DFT results

Task: estimate the the study of adsorption in HSE06+D4 (starting from r2SCAN+rVV10's structures) result for a (11-20)-oriented surface of Mg2ZnP2 [P3m1, trigonal].
Answer: ΔE_H* (HSE06+D4) 0.48 eV

Task: estimate the r2SCAN, against HSE06's band edges result for a lithium interstitial defect in La3SnO6 [R-3, rhombohedral].
Answer: donor energy level below the bottom of the conduction band 1.22 eV, acceptor transition level relative to the valence band maximum 2.09 eV and ionisation energy of the defect's deepest level with respect to the closer band edge 1.22 eV

Q: What does r2SCAN+rVV10 give for CaMg3O4 [Pm-3m]?
A: The D_calc is 3.47 g/cm3, the ΔE vs. competing phases is 155 meV per atom and the energy of cohesion is 5.32 eV per atom.

Q: What does HSE give for anti-CdCl2-type Cs2O [R-3m, rhombohedral]?
A: The calculated energy band gap is 2.27 eV.
In experiments on it, the band gap is 2.1 eV (n-type, approximate).

Task: estimate the PBEsol against the same mixture relaxed again result for Sc8CN3 [R-3m, rhombohedral] (compare: mixture).
Answer: energy above the competing phase assemblage at the GGA-PBEsol level 2 meV per atom

Q: What does r2SCAN+D4 give for a (22-1)-oriented surface of VTe2I2 [C2/m, monoclinic] (remark: perhaps lowered by a distortion)?
A: The E_surf is 0.13 J/m^2.

Q: What does the study of adsorption in HSE06+D4 (starting from r2SCAN's structures) give for a (110)-oriented surface of LiAgGa2Te4 [I-4, tetragonal]?
A: The energy of adsorption of CO from the D4-corrected HSE06 hybrid functional is -0.49 eV.

Q: What does r²SCAN give for 2H delafossite CuGaO2?
A: The D_calc is 6.30 g/cm3, the ΔE vs. competing phases is -12 meV per atom and the energy of cohesion is 4.61 eV per atom.
Experiment gives CuGaO2 (R-3m) a density of 6.034 g/cm³ (X-ray).

Task: estimate the r²SCAN result for a (211)-oriented surface of VW3 [Fm-3m, cubic].
Answer: work function Φ 4.21 eV

Task: estimate the evGW0 from r2SCAN result for Sb2F7 [P2_1/m, monoclinic].
Answer: minimum direct band gap (evGW0) 7.83 eV

Task: estimate the r²SCAN result for Pd6ZnBi [P4/mmm].
Answer: modulus of elasticity in shear 39 GPa and Young's modulus E 109 GPa

Task: estimate the an estimate of Ce³⁺'s light (r2SCAN+U ΔSCF and a learned potential's force constants) result for Ba(PF6)2 [P-4m2, tetragonal].
Answer: estimated Stokes shift of the Ce³⁺ emission 0.33 eV and predicted full width at half maximum of each of the two Ce³⁺ emission sub-bands at room temperature 221 meV

Task: estimate the r²SCAN result for the (011) surface of Sc3Mn4Ge4 [Immm].
Answer: work function Φ 3.42 eV

Task: estimate the r2SCAN+rVV10 result for zinc-blende InSb [F-43m].
Answer: D_calc 5.67 g/cm3 and energy of cohesion 2.92 eV per atom
As measured, InSb (F-43m) has a density of 5.78 g/cm³ (300 K) and a cohesive energy of 2.78 eV per atom (zincblende).

Task: estimate the r²SCAN result for FePdSb6 [C2/m, monoclinic].
Answer: bulk elastic modulus 88 GPa

Task: estimate the r²SCAN result for ZrNbO4F [Cc, monoclinic].
Answer: E_ST (electron) 0.37 eV, separation between the self-trapped electron level and the bottom of the conduction band 1.05 eV and self-trapping energy E_ST of an electron polaron on a metal or metalloid atom 0.37 eV

Q: What does r²SCAN give for TaNb [Pm-3m]?
A: The bulk elastic modulus is 189 GPa.

Task: estimate the r2SCAN+rVV10 result for a (21-1)-oriented surface of HfZr4O [C2/c, monoclinic].
Answer: E_surf 2.20 J/m^2

Task: estimate the r²SCAN result for Ba24Sn7RuO40 [C2, monoclinic].
Answer: V/N 19.1 Å³/atom

Task: estimate the r2SCAN+rVV10 result for MnCo [Pm-3m, cubic].
Answer: modulus of elasticity in shear 124 GPa and Young's modulus E 311 GPa

Q: What does r²SCAN give for the (011) surface of GdMo5O8 [P21/c]?
A: The E_surf is 1.29 J/m^2.

Task: estimate the r2SCAN+U result for NaCa4Ti4NbSi5O25 [P1].
Answer: modulus of elasticity in shear 72 GPa and Young's modulus E 182 GPa

Q: What does r2SCAN+rVV10 give for a (10-10)-oriented surface of WB4 [P6_3/mmc, hexagonal]?
A: The work function Φ is 5.45 eV.

Q: What does r²SCAN give for Cu3(PO4)2 [P-1, triclinic]?
A: The modulus of elasticity in shear is 48 GPa and the Young's modulus E is 119 GPa.

Task: estimate the RPBE result for the (11-20) surface of Fe2Co3Ga [P-3m1].
Answer: work function Φ 4.58 eV

Task: estimate the r2SCAN+rVV10 result for GaP.
Answer: D_calc 4.16 g/cm3 and energy of cohesion 3.80 eV per atom
Measurements on GaP (F-43m) find a density of 4.1 g/cm³ (cubic, 293 K) and a cohesive energy of 165.8 kcal/mol.

Q: What does r²SCAN give for Mo2SbS2 [P21/m]?
A: The calculated energy band gap is 0.00 eV.

Task: estimate the r²SCAN result for MoBe8Si7As12P4 [P1].
Answer: D_calc 3.88 g/cm3, ΔE vs. competing phases 78 meV per atom and energy of cohesion 3.91 eV per atom

Q: What does r2SCAN0 give for Sr23Ca8HoO32 [P4/mmm, tetragonal]?
A: The D_calc is 4.88 g/cm3 and the ΔE vs. competing phases is 55 meV per atom.

Q: What does r2SCAN+rVV10 give for a (10-110)-oriented surface of Pb4GeTe5 [R-3m, rhombohedral] (remark: the crystal distorts in a learned potential)?
A: The electron affinity χ from a semilocal functional is 3.69 eV and the IE (semilocal DFT) is 4.51 eV.

Q: What does r²SCAN give for Rh2VSn [I4/mmm, tetragonal]?
A: The D_calc is 10.24 g/cm3, the ΔE vs. competing phases is -23 meV per atom and the total density of states (TDOS) at E_F is 0.70 per eV per atom.

Q: What does r²SCAN give for a (100)-oriented surface of Fe7Ti3O15 [Cc, monoclinic]?
A: The E_surf is 1.14 J/m^2.